[transition-state theory on ωB97M-V//r2SCAN+rVV10 with a CCSD(T) cluster correction] α-cristobalite SiO₂(101) terminated by 4.9 non-geminal single silanol groups per nm², reaction O-MoOCl3* + H2O → O-MoOCl2(OH)* + HCl (co-reactant's ligand exchange; following O-H* + MoOCl4 → O-MoOCl3* + HCl; the grafted Mo is bonded to one O of the surface), periodic surface cell, 1.63 nm² (remark: r2SCAN+rVV10 missed its lab check on barriers; the products lie above the transition state): log₁₀ of the first-order rate constant for reaction from the adsorbed state, in s⁻¹, at 300 °C = 6.0, log₁₀ of the first-order rate constant for reaction from the adsorbed state, in s⁻¹, at 400 °C = 6.9
[transition-state theory on HSE06-D3(BJ)//r2SCAN+rVV10] hydrogen-passivated silicon (001) surface with 2×1 periodicity, reaction BCl3(g) + H* → BCl2* + HCl(g) (exchange with a surface group; the two bonds swap partners) at a surface Ge atom next to Si, periodic surface cell, 2.36 nm² (remark: not checked against measurements): log₁₀ of the first-order rate constant for reaction from the adsorbed state, in s⁻¹, at 800 °C = 6.2, log₁₀ of the first-order rate constant for reaction from the adsorbed state, in s⁻¹, at 1000 °C = 7.2
[transition-state theory on HSE06-D3(BJ)//r2SCAN+rVV10] H-covered Si(001)-(2×1) with rebonded SB step edges, apart from the reacting sites, reaction Si2H6(g) → SiH3* + SiH3* (dissociative adsorption) at two neighbouring rebonded atoms at a step's foot (bare Si and bare Si), periodic surface cell, 4.73 nm² (remark: r2SCAN+rVV10 missed its lab check on barriers): log₁₀ of the first-order rate constant for reaction from the adsorbed state, in s⁻¹, at 800 °C = 10.7, log₁₀ of the first-order rate constant for reaction from the adsorbed state, in s⁻¹, at 1000 °C = 10.9
[transition-state theory on rev-vdW-DF2//r2SCAN+rVV10] amorphous Si3N4 with 4.3 NH2 and 4.3 NH per nm², reaction N-H* + HfCl4 → N-HfCl3* + HCl (first ligand exchange), 1.16 nm² cell (remark: r2SCAN+rVV10 missed its lab check on barriers; a lower path may exist; its edge-sharing tetrahedra may be unusually reactive; one patch of a glass that a learned potential made; the products lie above the transition state): log₁₀ of the first-order rate constant for reaction from the adsorbed state, in s⁻¹, at 100 °C = -0.5, log₁₀ of the first-order rate constant for reaction from the adsorbed state, in s⁻¹, at 200 °C = 2.5, log₁₀ of the first-order rate constant for reaction from the adsorbed state, in s⁻¹, at 300 °C = 4.4, log₁₀ of the first-order rate constant for reaction from the adsorbed state, in s⁻¹, at 400 °C = 5.8
[transition-state theory on rev-vdW-DF2//r2SCAN+rVV10] otherwise H-capped (0001) surface of the 4H polytype of SiC, reaction SiH3* + H* → SiH2* + H2(g) (elimination from an adsorbed fragment; the group's H leaves with the other site's H, and its Si atom bonds to that site) at two neighbouring top atoms (Si-SiH3 and Si-H), slab area 0.98 nm² per cell (remark: not checked against measurements): base-10 logarithm of the rate constant in s⁻¹ for crossing the activation barrier at 1100 °C = 2.3, base-10 logarithm of the rate constant in s⁻¹ for crossing the activation barrier at 1350 °C = 3.9, base-10 logarithm of the rate constant in s⁻¹ for crossing the activation barrier at 1600 °C = 5.1
[transition-state theory on rev-vdW-DF2//r2SCAN+rVV10] Ir(111) whose terrace holds 3.9 Br atoms per nm², etch step *IrBr2 + *Br → IrBr3(g) (the Ir is an adatom, and takes Br from the terrace), 1.02 nm^2 surface supercell (remark: not checked against measurements; a higher saddle may lie on the way; the products lie above the transition state; the saddle may be that of another motion): log10 of the barrier-crossing rate constant in s⁻¹ at 25 °C = 10.0, log10 of the barrier-crossing rate constant in s⁻¹ at 250 °C = 11.0, log10 of the barrier-crossing rate constant in s⁻¹ at 600 °C = 11.5
[transition-state theory on ωB97M-V//r2SCAN+rVV10] hydroxylated monoclinic HfO2(-111), with 2.3 terminal OH and 2.3 bridging OH per nm², reaction O-H* + O-Hf(NEt2)3* → (O)2Hf(NEt2)2* + HNEt2 (later ligand exchange; following O-H* + Hf(NEt2)4 → O-Hf(NEt2)3* + HNEt2; the grafted Hf is bonded to two O of the surface), 1.31 nm² cell (remark: r2SCAN+rVV10 missed its lab check on barriers; a higher saddle may lie on the way; the products lie above the transition state): log₁₀ of the first-order rate constant for barrier crossing at 100 °C, in s⁻¹ = 3.1, log₁₀ of the first-order rate constant for barrier crossing at 200 °C, in s⁻¹ = 5.2, log₁₀ of the first-order rate constant for barrier crossing at 300 °C, in s⁻¹ = 6.6, log₁₀ of the first-order rate constant for barrier crossing at 400 °C, in s⁻¹ = 7.6